2H-WSe<sub>2</sub> [P6<sub>3</sub>/mmc] by DFT (r2SCAN) => binding energy per atom relative to free atoms 4.96 eV/atom; vs observed: cohesive energy 5.13 eV per atom (heats of formation)
Eu9MgB20O41S2 [P63/m] by DFT (r2SCAN) => binding energy per atom relative to free atoms 6.53 eV/atom
GaMnFe<sub>2</sub> [Fm-3m] by DFT (r2SCAN) => binding energy per atom relative to free atoms 3.90 eV/atom
Fe<sub>2</sub>B<sub>2</sub>O<sub>5</sub> [P-1] by r2SCAN+rVV10 => binding energy per atom relative to free atoms 6.10 eV/atom